[r²SCAN+rVV10] amorphous Si84Al10Mg6 oxide (remark: a learned potential made the glass): harmonic heat capacity (500 K) = 0.979 J/(g K), harmonic heat capacity (600 K) = 1.04 J/(g K)